Computed values

We ran vdW-DF2 on a thin (0001)-oriented layer of Co3Zn2Ge2 (about 13 Å thick (on the ordered crystal's own axes)) and found that its vacuum work function is 4.55 eV. When tin replacing ruthenium (site 4 of 4) in Ba2Ru7O18 [P-1] (1 in 7) is calculated with r²SCAN+D3(BJ)-ATM (remark: doubtful), the mean density of states in a window of roughly ±0.4 eV centred on EF is 0.281 states/eV per atom and the largest on-site spin moment is 1.420 μ_B.